Calculated properties

compound; space group; functional; remark; energy relative to the composition-weighted average of Nb2Mn3Al and Nb2Fe3Al in their P63/mmc forms [meV/atom]
orthorhombic Nb2MnFe2Al; Cmcm; optB88-vdW; doubtful: it includes the strain energy of another functional's geometry; -10.93
orthorhombic Nb4MnFe5Al2; Amm2; MS1; doubtful: it includes the strain energy of another functional's geometry; -17.11